compound	space group	system	method	calculated band gap Eg [eV]	observed
alpha-V2O5	Pmmn	(100) surface, 8.8 Å film	HISS	3.81	bulk V2O5 (Pmmn): band gap 2.24 eV (single crystal)
Pd2Zn3Al2	C2/m, monoclinic	(0 0 1) surface, 12.6-Å-thick slab	DFT-PBEsol	0.00	-
zircon-type EuCrO4	-	(1 0 0) surface, 3.6-Å-thick slab	DFT (r2SCAN)	0.00	-
MnCo5	P4/mmm, tetragonal	(1 1 0) surface, 5.2-Å-thick slab	hybrid DFT (HSE06)	0.00	-
CuRuBr6	C2/m, monoclinic	two-dimensional crystal, 2-layer	rVV10	0.00	-
CaNi4Sn2	I4/mcm, tetragonal	(1 0 1) surface, 13.6-Å-thick slab	HSEsol	0.00	-
FeGeOS	P212121, orthorhombic	(0 1 0) surface, 3.6-Å-thick slab	HISS	1.10	-
ScRu2As2	Fmmm	-	DFT-PBEsol	0.00	-
Sc7Rh2Se2	-	(010)-oriented film, approximately 14 Å thick, indexed in the unit cell of the ordered structure	hybrid DFT (HSE06)	0.00	-
BaZnP	-	(010)-oriented film, around 12 Å in thickness, indices relative to the ordered structure's axes, outermost Zn exchanged for Cu	DFT-PBEsol	0.41	-
Au2Cu2Al3InTe8	C2, monoclinic	-	hybrid DFT (HSE06)	1.38	-
MgCd2SSe2	Immm, orthorhombic	-	hybrid DFT (HSE06)	1.07	-